{"compound": "amorphous Zn-In-Si-O (cation ratio Zn:In:Si = 52:29:19)", "method": "r²SCAN+rVV10", "remark": "a learned potential made the glass", "amorphous limit of thermal conductivity (Cahill–Pohl) at 300 K [W/m·K]": 0.93, "high-temperature minimum thermal conductivity (Cahill model) [W/m·K]": 1.0, "compressional wave velocity [km/s]": 4.96, "transverse sound velocity [km/s]": 2.53}
{"compound": "amorphous germanium-arsenic-tellurium (14 at.% Ge, 8 at.% As and 78 at.% Te)", "method": "r²SCAN+rVV10", "remark": "a learned potential made the glass; its conductivities tend to be high", "amorphous limit of thermal conductivity (Cahill–Pohl) at 300 K [W/m·K]": 0.22, "high-temperature minimum thermal conductivity (Cahill model) [W/m·K]": 0.23, "compressional wave velocity [km/s]": 2.13, "transverse sound velocity [km/s]": 1.13}
{"compound": "amorphous Si93Zr7 oxynitride with 20% N", "method": "r²SCAN+rVV10", "remark": "a learned potential made the glass; the cells have voids", "amorphous limit of thermal conductivity (Cahill–Pohl) at 300 K [W/m·K]": 1.2, "high-temperature minimum thermal conductivity (Cahill model) [W/m·K]": 1.4, "compressional wave velocity [km/s]": 6.74, "transverse sound velocity [km/s]": 3.91}
{"compound": "amorphous Zr83W17 oxide", "method": "r²SCAN+rVV10", "remark": "a learned potential made the glass", "amorphous limit of thermal conductivity (Cahill–Pohl) at 300 K [W/m·K]": 0.98, "high-temperature minimum thermal conductivity (Cahill model) [W/m·K]": 1.1, "compressional wave velocity [km/s]": 5.42, "transverse sound velocity [km/s]": 2.81}
{"compound": "amorphous Si32.4Ca5.3O46.7N15.6", "method": "r²SCAN+rVV10", "remark": "a learned potential made the glass", "amorphous limit of thermal conductivity (Cahill–Pohl) at 300 K [W/m·K]": 1.2, "high-temperature minimum thermal conductivity (Cahill model) [W/m·K]": 1.4, "compressional wave velocity [km/s]": 6.58, "transverse sound velocity [km/s]": 3.81}
{"compound": "amorphous Ge18Ga16Te66", "method": "r²SCAN+rVV10", "remark": "a learned potential made the glass; its conductivities tend to be high", "amorphous limit of thermal conductivity (Cahill–Pohl) at 300 K [W/m·K]": 0.26, "high-temperature minimum thermal conductivity (Cahill model) [W/m·K]": 0.27, "compressional wave velocity [km/s]": 2.36, "transverse sound velocity [km/s]": 1.31}
{"compound": "amorphous Hf/Ti-doped Ta2O5 (11 cation % Hf and 6 cation % Ti)", "method": "r²SCAN+rVV10", "remark": "a learned potential made the glass", "amorphous limit of thermal conductivity (Cahill–Pohl) at 300 K [W/m·K]": 0.78, "high-temperature minimum thermal conductivity (Cahill model) [W/m·K]": 0.84, "compressional wave velocity [km/s]": 4.10, "transverse sound velocity [km/s]": 2.27}
{"compound": "amorphous germanium-arsenic-selenium (32 at.% Ge, 33 at.% As and 35 at.% Se)", "method": "r²SCAN+rVV10", "remark": "a learned potential made the glass; its conductivities tend to be high", "amorphous limit of thermal conductivity (Cahill–Pohl) at 300 K [W/m·K]": 0.36, "high-temperature minimum thermal conductivity (Cahill model) [W/m·K]": 0.37, "compressional wave velocity [km/s]": 2.79, "transverse sound velocity [km/s]": 1.55}
{"compound": "amorphous Si-Mg-O (cation ratio Si:Mg = 56:44)", "method": "r²SCAN+rVV10", "remark": "a learned potential made the glass", "amorphous limit of thermal conductivity (Cahill–Pohl) at 300 K [W/m·K]": 1.2, "high-temperature minimum thermal conductivity (Cahill model) [W/m·K]": 1.5, "compressional wave velocity [km/s]": 6.59, "transverse sound velocity [km/s]": 3.66}
{"compound": "amorphous Ti-Si-Ta-O (cation ratio Ti:Si:Ta = 51:35:14)", "method": "r²SCAN+rVV10", "remark": "a learned potential made the glass", "amorphous limit of thermal conductivity (Cahill–Pohl) at 300 K [W/m·K]": 0.95, "high-temperature minimum thermal conductivity (Cahill model) [W/m·K]": 1.1, "compressional wave velocity [km/s]": 5.04, "transverse sound velocity [km/s]": 2.90}
{"compound": "amorphous Si-Mg-Al-O (cation ratio Si:Mg:Al = 64:29:7)", "method": "r²SCAN+rVV10", "remark": "a learned potential made the glass", "amorphous limit of thermal conductivity (Cahill–Pohl) at 300 K [W/m·K]": 1.2, "high-temperature minimum thermal conductivity (Cahill model) [W/m·K]": 1.4, "compressional wave velocity [km/s]": 6.39, "transverse sound velocity [km/s]": 3.69}
{"compound": "amorphous Zr49Hf28Ta23 oxide", "method": "r²SCAN+rVV10", "remark": "a learned potential made the glass", "amorphous limit of thermal conductivity (Cahill–Pohl) at 300 K [W/m·K]": 0.98, "high-temperature minimum thermal conductivity (Cahill model) [W/m·K]": 1.1, "compressional wave velocity [km/s]": 5.16, "transverse sound velocity [km/s]": 2.70}
{"compound": "amorphous silicon-selenium (13 at.% Si and 87 at.% Se)", "method": "r²SCAN+rVV10", "remark": "a learned potential made the glass; its conductivities tend to be high", "amorphous limit of thermal conductivity (Cahill–Pohl) at 300 K [W/m·K]": 0.23, "high-temperature minimum thermal conductivity (Cahill model) [W/m·K]": 0.24, "compressional wave velocity [km/s]": 2.03, "transverse sound velocity [km/s]": 1.08}
{"compound": "amorphous La/Al-doped Ta2O5 (12 cation % La and 11 cation % Al)", "method": "r²SCAN+rVV10", "remark": "a learned potential made the glass", "amorphous limit of thermal conductivity (Cahill–Pohl) at 300 K [W/m·K]": 0.76, "high-temperature minimum thermal conductivity (Cahill model) [W/m·K]": 0.81, "compressional wave velocity [km/s]": 4.04, "transverse sound velocity [km/s]": 2.20}
{"compound": "amorphous C58Si16N14H12 at 2.920 g/cm³", "method": "r²SCAN+rVV10", "remark": "a learned potential made the glass; the glass is under strong stress; the alloy has partly unmixed", "amorphous limit of thermal conductivity (Cahill–Pohl) at 300 K [W/m·K]": 1.9, "high-temperature minimum thermal conductivity (Cahill model) [W/m·K]": 3.7, "compressional wave velocity [km/s]": 12.0, "transverse sound velocity [km/s]": 6.86}
{"compound": "amorphous Ta58Nb28Hf14 oxide", "method": "r²SCAN+rVV10", "remark": "a learned potential made the glass", "amorphous limit of thermal conductivity (Cahill–Pohl) at 300 K [W/m·K]": 0.76, "high-temperature minimum thermal conductivity (Cahill model) [W/m·K]": 0.81, "compressional wave velocity [km/s]": 3.97, "transverse sound velocity [km/s]": 2.28}
{"compound": "amorphous germanium-arsenic-tellurium-selenium (19 at.% Ge, 27 at.% As, 40 at.% Te and 14 at.% Se)", "method": "r²SCAN+rVV10", "remark": "a learned potential made the glass; its conductivities tend to be high", "amorphous limit of thermal conductivity (Cahill–Pohl) at 300 K [W/m·K]": 0.27, "high-temperature minimum thermal conductivity (Cahill model) [W/m·K]": 0.27, "compressional wave velocity [km/s]": 2.32, "transverse sound velocity [km/s]": 1.26}
{"compound": "amorphous Si:H (10 at.% H, density 2.313 g/cm³)", "method": "r²SCAN+rVV10", "remark": "a learned potential made the glass", "amorphous limit of thermal conductivity (Cahill–Pohl) at 300 K [W/m·K]": 1.1, "high-temperature minimum thermal conductivity (Cahill model) [W/m·K]": 1.3, "compressional wave velocity [km/s]": 7.49, "transverse sound velocity [km/s]": 4.24}
{"compound": "amorphous In68Si26Al6 oxide", "method": "r²SCAN+rVV10", "remark": "a learned potential made the glass", "amorphous limit of thermal conductivity (Cahill–Pohl) at 300 K [W/m·K]": 0.90, "high-temperature minimum thermal conductivity (Cahill model) [W/m·K]": 1.0, "compressional wave velocity [km/s]": 4.98, "transverse sound velocity [km/s]": 2.48}
{"compound": "amorphous germanium-tellurium-selenium (47 at.% Ge, 27 at.% Te and 26 at.% Se)", "method": "r²SCAN+rVV10", "remark": "a learned potential made the glass; its conductivities tend to be high", "amorphous limit of thermal conductivity (Cahill–Pohl) at 300 K [W/m·K]": 0.32, "high-temperature minimum thermal conductivity (Cahill model) [W/m·K]": 0.33, "compressional wave velocity [km/s]": 2.62, "transverse sound velocity [km/s]": 1.45}
{"compound": "amorphous ITZO (Sn:Zn:In = 38:36:26)", "method": "r²SCAN+rVV10", "remark": "a learned potential made the glass", "amorphous limit of thermal conductivity (Cahill–Pohl) at 300 K [W/m·K]": 0.93, "high-temperature minimum thermal conductivity (Cahill model) [W/m·K]": 1.0, "compressional wave velocity [km/s]": 4.99, "transverse sound velocity [km/s]": 2.55}
{"compound": "amorphous Si60H30C10 at 1.992 g/cm³", "method": "r²SCAN+rVV10", "remark": "a learned potential made the glass; the alloy has partly unmixed", "amorphous limit of thermal conductivity (Cahill–Pohl) at 300 K [W/m·K]": 1.1, "high-temperature minimum thermal conductivity (Cahill model) [W/m·K]": 1.3, "compressional wave velocity [km/s]": 6.81, "transverse sound velocity [km/s]": 3.94}
{"compound": "amorphous Si-Sr-Al-O (cation ratio Si:Sr:Al = 51:34:15)", "method": "r²SCAN+rVV10", "remark": "a learned potential made the glass", "amorphous limit of thermal conductivity (Cahill–Pohl) at 300 K [W/m·K]": 0.90, "high-temperature minimum thermal conductivity (Cahill model) [W/m·K]": 1.0, "compressional wave velocity [km/s]": 5.04, "transverse sound velocity [km/s]": 2.77}
{"compound": "amorphous indium-germanium-selenium (19 at.% In, 13 at.% Ge and 68 at.% Se)", "method": "r²SCAN+rVV10", "remark": "a learned potential made the glass; its conductivities tend to be high", "amorphous limit of thermal conductivity (Cahill–Pohl) at 300 K [W/m·K]": 0.31, "high-temperature minimum thermal conductivity (Cahill model) [W/m·K]": 0.32, "compressional wave velocity [km/s]": 2.54, "transverse sound velocity [km/s]": 1.41}